Computed values

| Formula | Symmetry | Theory | Bulk modulus [GPa] |
|---|---|---|---|
| Ca3Si2B12 | Cmmm | r²SCAN | 134 |